Calculated properties

With r2SCAN on r2SCAN+rVV10 geometries, we obtain for a free-standing wurtzite (P6_3mc) ZnO(0001) slab with 7 cation layers (p(2×2), +P face capped with 2 OH⁻ and −P face with 2 H⁺, 1 Ca on Zn sites per 36 Å², dopants in the top cation layer of the +P face) (remark: the same calculation in r2SCAN+rVV10 missed its lab check) an E_seg of Ca from mid-film, negative = favorable of -1.234 eV per Ca.